Crystal  Space group  Theory  Plasma frequency [eV]  Rms Fermi velocity [×10⁵ m/s]  Resistivity times mean free path [×10⁻¹⁶ Ω m²]  Lowest plasma frequency [eV]  Highest plasma frequency [eV]  Resistivity times mean free path along best axis [×10⁻¹⁶ Ω m²]
BiInSn2Te4  I-4m2, tetragonal  r2SCAN+rVV10  2.67  6.19  47.8  2.28  2.84  44.2
Ba2Cu6GaPt  R-3m, rhombohedral  DFT-r2SCAN  3.24  4.76  23.0  3.18  3.28  22.9
Ge3IrSc3  Cmcm, orthorhombic  DFT-r2SCAN  2.57  2.59  20.6  2.36  2.71  18.1
Fe2As3S  Pm  DFT-r2SCAN  2.05  3.67  45.4  1.10  3.07  20.4
Al2CuLaNi  P4/nmm, tetragonal  DFT-r2SCAN  4.30  3.95  11.3  3.01  4.81  8.77
Co2Cr3Ga2  R3m, rhombohedral  DFT-r2SCAN  2.05  2.34  30.7  0.38  2.50  20.7
Ag2Au3  C2/m, monoclinic  DFT-r2SCAN  8.12  13.0  9.95  7.79  8.43  9.03
Cu3Ni2Rh  P21/m, monoclinic  DFT-r2SCAN  4.55  3.39  10.4  3.93  5.49  6.91
AlSc6Sn2  P-62m, hexagonal  DFT-r2SCAN  1.82  2.44  37.6  1.36  2.51  19.4
La3MgPt8  R3m, rhombohedral  DFT-r2SCAN  3.03  4.02  22.7  2.84  3.12  20.7
Ca3AuGe3  C2/m  DFT-r2SCAN  2.63  5.11  38.7  1.41  3.65  22.1
Ba2CaO6Sb  R-3, rhombohedral  DFT-r2SCAN  1.45  1.45  36.6  1.45  1.47  36.0
Ru4TiV3  Pmmm, orthorhombic  DFT-r2SCAN  4.95  3.66  8.32  4.08  5.33  7.04
O7P2Rb2Yb  C2/c, monoclinic  DFT-r2SCAN  0.63  1.52  447  0.62  0.64  430
Sr2MgRh4Ga3  P-4m2  DFT-r2SCAN  3.14  4.60  24.5  2.45  3.43  20.7
Co3La4  R-3m, rhombohedral  DFT-r2SCAN  2.10  3.67  43.6  1.88  2.20  40.2
BiGaSn2  P4/mmm, tetragonal  r2SCAN+rVV10  7.87  11.8  9.99  7.46  8.64  8.69
CGeTaTi  P63mc, hexagonal  DFT-r2SCAN  5.24  5.53  11.2  3.92  5.79  9.41
Th3Pd4  R-3  DFT-r2SCAN  2.59  2.90  23.3  2.31  3.07  17.7
SrPt2Bi2  P4/nmm  r2SCAN+rVV10  3.93  5.35  19.3  2.26  4.53  14.7
Ba2HfSe6Ti  R-3m, rhombohedral  r2SCAN+rVV10  0.48  2.59  595  0.47  0.49  586
TiSb2  I4/mcm  DFT-r2SCAN  1.59  3.60  74.6  1.54  1.69  61.9
CaRh2GeSi  P4/nmm  DFT-r2SCAN  3.93  5.08  17.5  2.35  4.51  13.3
Nb6W2Mo  C2/m  DFT-r2SCAN  6.97  5.77  6.49  6.32  7.85  5.12